Simulation summary

tetragonal CdHg$_3$Se$_4$ [P$\bar{4}$2m, #111], neutral Hg vacancy (site 2 of 2), 32-atom supercell at -0.5% equibiaxial strain parallel to (001), pure elements as reservoirs by PBEsol+D3 (remark: doubtful: it includes the strain energy of another functional's geometry) → formation enthalpy 2.27 eV
orthorhombic S$_3$SeSnTi [Ima2, #46], neutral Sn vacancy, 24-atom supercell, referenced to the pure elements by DFT-PBE → formation enthalpy 2.34 eV
monoclinic Al$_5$GaSb$_6$ [Pm, #6], neutral Sb vacancy (site 3 of 6), 24-atom supercell, referenced to the pure elements by PBE+D3(BJ) (remark: doubtful: it includes the strain energy of another functional's geometry) → formation enthalpy 3.43 eV
monoclinic ordered In0.5Al0.25Ga0.25N [Pm], neutral point defect In_i, 32-site supercell, all Δμ = 0 relative to the elemental phases by DFT (LDA) → formation enthalpy 7.38 eV
tetragonal Al$_2$Ti [I4$_1$/amd, #141], neutral Ti-on-Al antisite defect (next to 8 Al and 4 Ti), 24-atom supercell, Al-rich conditions by DFT-PBE → formation enthalpy 1.86 eV
InGa2AlO6 [R3], neutral In vacancy, 40-atom cell, from the pure elements by MACE-MPA-0 (machine-learned potential) → formation enthalpy 7.29 eV
tetragonal N$_3$Ti$_2$Zr [I4/mmm, #139], neutral Zr vacancy, 30-atom supercell, referenced to the pure elements by DFT-PBE → formation enthalpy 3.12 eV
trigonal C$_2$GeSi$_2$Sn [P3m1, #156], neutral Ge vacancy, 24-atom supercell, referenced to the pure elements by MS2 (remark: doubtful: it includes the strain energy of another functional's geometry) → formation enthalpy 1.28 eV
graphite (carbon) [P6$_3$/mmc, #194], neutral vacancy (site 1 of 2), 36-atom supercell, referenced to the pure elements by DFT (LDA) (remark: doubtful: it includes the strain energy of another functional's geometry) → formation enthalpy 8.18 eV
trechmannite (AgAsS$_2$), neutral Ag self-interstitial, 24-atom supercell, referenced to the pure elements by PET-MAD-S 1.6+D3(BJ) (machine-learned potential) → formation enthalpy 1.16 eV
rock-salt zirconium(III) nitride [Fm$\bar{3}$m, #225], neutral N vacancy, 54-atom supercell, N-rich conditions by DFT (LDA) (remark: doubtful: it includes the strain energy of another functional's geometry) → formation enthalpy 4.45 eV
2H-MoSe2 [P63/mmc], neutral Li interstitial, 24-atom cell, Se-rich by DFT (LDA) (remark: doubtful: it includes the strain energy of another functional's geometry) → formation enthalpy -0.38 eV
InGaPAs [R3m], neutral As-on-In antisite, 28-atom cell, from the pure elements by DFT-r2SCAN (remark: doubtful: it includes the strain energy of another functional's geometry) → formation enthalpy 2.22 eV
cubic HfMg$_4$N$_4$ [P$\bar{4}$3m, #215], neutral Mg self-interstitial, 36-atom supercell, referenced to the pure elements by r2SCAN+rVV10 (remark: doubtful: it includes the strain energy of another functional's geometry) → formation enthalpy -0.90 eV
hexagonal Na$_3$As (trisodium arsenide) [P6$_3$/mmc, #194], neutral Na-on-As antisite defect, 24-atom supercell, Na-rich conditions by SevenNet-0 (machine-learned potential) → formation enthalpy 1.07 eV
orthorhombic AsIn$_4$P$_2$Sb [Pmm2, #25], neutral P-on-In antisite defect (next to 1 As, 2 P and 1 Sb), 32-atom supercell, referenced to the pure elements by PET-OMAD-S (machine-learned potential) → formation enthalpy 1.71 eV
hexagonal Al$_5$Co$_2$ [P6$_3$/mmc, #194], neutral Al-on-Co antisite defect (6-fold site), 28-atom supercell, Co-rich conditions by PET-OMat-S (machine-learned potential) → formation enthalpy 3.94 eV
trigonal ordered Ga0.5Al0.5Bi [P3m1], neutral point defect v_Al, 36-site supercell, all Δμ = 0 relative to the elemental phases by DFT-PBEsol → formation enthalpy 0.86 eV
AsBrSb$_4$Te$_4$, neutral Te vacancy (site 2 of 4) in a sheet, 20-atom supercell, referenced to the pure elements by DFT-r2SCAN (remark: doubtful: it includes the strain energy of another functional's geometry) → formation enthalpy 1.22 eV
orthorhombic Mg$_2$O$_3$Zn [Immm, #71], neutral Zn vacancy, 30-atom supercell, referenced to the pure elements by SevenNet-l3i5 (machine-learned potential) → formation enthalpy 4.27 eV
orthorhombic ruthenium diboride, neutral B vacancy, 24-atom supercell, Ru-rich conditions by DFT-r2SCAN → formation enthalpy 0.76 eV
rhombohedral MgGeN$_2$ (magnesium germanium nitride) [R$\bar{3}$m, #166], neutral N vacancy, 28-atom supercell, referenced to the pure elements by PBE+D3(BJ) (remark: doubtful: it includes the strain energy of another functional's geometry) → formation enthalpy 3.68 eV
trigonal CdO$_4$Zn$_3$ [P3m1, #156], neutral O vacancy (site 3 of 8), 48-atom supercell, referenced to the pure elements by SevenNet-0 (machine-learned potential) → formation enthalpy 4.50 eV
orthorhombic CdO$_4$SiZn [I2$_1$2$_1$2$_1$, #24], neutral Si-on-Cd antisite defect, 28-atom supercell, referenced to the pure elements by PET-OMat-S (machine-learned potential) → formation enthalpy 1.03 eV
trigonal AsIn$_2$P [P3m1, #156], neutral P vacancy, 36-atom supercell, referenced to the pure elements by DFT-PBEsol (remark: doubtful) → formation enthalpy 2.22 eV
α-quartz beryllium difluoride, neutral F vacancy, 27-atom supercell, Be-rich conditions by PET-OMat-S (machine-learned potential) → formation enthalpy 2.22 eV
diamond cubic elemental silicon, neutral Si self-interstitial, 32-atom supercell, referenced to the pure elements by DFT (LDA) → formation enthalpy 3.43 eV
trigonal B$_2$NP [P3m1, #156], neutral P-on-N antisite defect, 36-atom supercell, referenced to the pure elements by LAK (remark: doubtful: it includes the strain energy of another functional's geometry) → formation enthalpy 0.19 eV
cubic CaPt$_4$Sc [F$\bar{4}$3m, #216], neutral Sc-on-Pt antisite defect, 24-atom supercell, referenced to the pure elements by DFT-PBEsol → formation enthalpy -0.26 eV
trigonal C$_2$SiTa [P3m1, #156], neutral H in an interstitial position, 32-atom supercell, referenced to the pure elements by RPBE (remark: doubtful: it includes the strain energy of another functional's geometry) → formation enthalpy 0.09 eV
HfZrO4 [I41/a], neutral Zr vacancy, 24-atom cell, from the pure elements by BLYP (remark: doubtful: it includes the strain energy of another functional's geometry) → formation enthalpy 15.81 eV
hexagonal CuSbSr [P6$_3$/mmc, #194], neutral Cu vacancy, 24-atom supercell, referenced to the pure elements by PET-MAD-S 1.6 (machine-learned potential) → formation enthalpy 0.39 eV